{"compound": "bare Mo(110) vs. the (0001) face of β-Si3N4 with 6.0 OH and 6.0 NH per nm²", "system": "initial uptake of MoCl5 after the inhibitor pyridine (100 Pa; a full layer wherever it stays), precursor at 10 Pa", "method": "transition-state theory on optB88-vdW//r²SCAN+rVV10 (no better than guessing on published processes)", "remark": "r2SCAN+rVV10 missed its lab check on sticking probabilities; first steps on ideal surfaces, not a film's selectivity; the limits are for a further step that takes 1 s or no time; the slab has a lower form; this approach missed its lab check on selectivity; uptake on Mo(110) may be too high; uptake on hydroxylated Si3N4 may be too high", "lower limit of log10 of the uptake rate on Mo(110) over that on hydroxylated Si3N4 at 250 °C": 0.0, "lower limit of log10 of the uptake rate on Mo(110) over that on hydroxylated Si3N4 at 400 °C": -2.5, "lower limit of log10 of the uptake rate on Mo(110) over that on hydroxylated Si3N4 at 550 °C": -4.5, "upper limit of the base-10 logarithm of the rate of uptake on Mo(110) relative to that on hydroxylated Si3N4 at 250 °C": 4.1, "upper limit of the base-10 logarithm of the rate of uptake on Mo(110) relative to that on hydroxylated Si3N4 at 400 °C": 4.2, "upper limit of the base-10 logarithm of the rate of uptake on Mo(110) relative to that on hydroxylated Si3N4 at 550 °C": 4.2}